crystal & functional & remark & result \\
\hline
As on Ga's site in free-standing monolayer GaS & rev-vdW-DF2 & a lower bound, as the guest's own compounds aren't counted; not checked against measurements & formation energy when neutral (Ga-rich, with As from solid As) 2.49 eV; formation energy when neutral (S-rich, with As from solid As) 1.21 eV \\
Ca on Mo's site in free-standing monolayer 2H-MoS2 & HSE06 & not checked against measurements & formation energy when neutral (from fcc Ca and bcc Mo) 3.78 eV \\
P on Se's site beside P on Se's site in the same plane in free-standing monolayer 2H-WSe2 & rev-vdW-DF2 & a lower bound, as the guest's own compounds aren't counted; not checked against measurements & formation energy when neutral (W-rich, with P from black P) 1.20 eV; formation energy when neutral (Se-rich, with P from black P) 2.68 eV \\
Si on W's site beside a vacancy of S in free-standing monolayer 2H-WS2 & HSE06 & not checked against measurements & formation energy when neutral (from diamond-structure Si, bcc W and α-S) 5.69 eV \\
Bi_Mo defect in a free-standing 2H-MoSe$_{2}$ monolayer & r²SCAN+rVV10 & not checked against measurements & formation energy when neutral (from solid Bi and bcc Mo) 5.17 eV \\
single Cl atom adsorbed on the S side of free-standing 2H Janus WSSe monolayer & HSE06 & not checked against measurements & formation energy when neutral (from Cl2 gas) 0.76 eV \\
Ga_SnV_S defect pair in a free-standing 1T-SnS$_{2}$ monolayer & rev-vdW-DF2 & a lower bound, as the guest's own compounds aren't counted; not checked against measurements & formation energy when neutral (Sn-rich, with Ga from solid Ga) 0.61 eV; formation energy when neutral (S-rich, with Ga from solid Ga) 0.05 eV \\
CH on Se's site in free-standing monolayer PdSe2 (pentagonal) & HSE06 & a hybrid suits the metal reservoir poorly; a lower bound, as the guest's own compounds aren't counted; not checked against measurements & formation energy when neutral (Se-rich, with C from graphite and H from H2 gas) 3.25 eV; formation energy when neutral (Pd-rich, with C from graphite and H from H2 gas) 2.60 eV \\
1T-PtSe$_{2}$ (monolayer, free-standing), defect: Cr adatom & rev-vdW-DF2 & the same atoms are lower as another defect; not checked against measurements & formation energy when neutral (from bcc Cr) 2.29 eV \\
1T-HfS$_{2}$ (monolayer, free-standing), defect: Sn adatom & r²SCAN+rVV10 & depends on the cell's size; a carrier spreads over the cell; not checked against measurements & formation energy when neutral (from α-Sn) 1.45 eV \\
O on B's site beside O on N's site in free-standing monolayer h-BN & HSE06 & the same atoms are lower as another defect; depends on the cell's size; a lower bound, as the guest's own compounds aren't counted; not checked against measurements & formation energy when neutral (B-rich, with O from O2 gas) 0.74 eV; formation energy when neutral (N-rich, with O from O2 gas) 0.74 eV \\
Re_In in free-standing monolayer InSe & r²SCAN+rVV10 & not checked against measurements & formation energy when neutral (from hcp Re and solid In) 4.21 eV \\
Si replacing one Sn atom in isolated 1L puckered SnS & r²SCAN+rVV10 & the same atoms are lower as another defect; not checked against measurements & formation energy when neutral (from diamond-structure Si and α-Sn) 0.88 eV \\
Nb_Te defect in a free-standing 2H-MoTe$_{2}$ monolayer & rev-vdW-DF2 & not checked against measurements & formation energy when neutral (from bcc Nb and solid Te) 3.27 eV \\
single OH-for-Te substitution in freestanding 1L GaTe & rev-vdW-DF2 & a lower bound, as the guest's own compounds aren't counted; not checked against measurements & formation energy when neutral (Ga-rich, with O from O2 gas and H from H2 gas) -1.63 eV; formation energy when neutral (Te-rich, with O from O2 gas and H from H2 gas) -1.05 eV \\
cobalt atom replacing hafnium in a free-standing 1T-HfSe$_{2}$ monolayer & HSE06 & depends on the cell's size; a hybrid suits the metal reservoir poorly; a lower bound, as the guest's own compounds aren't counted; not checked against measurements & formation energy when neutral (Hf-rich, with Co from hcp Co) 4.80 eV; formation energy when neutral (Se-rich, with Co from hcp Co) 0.15 eV \\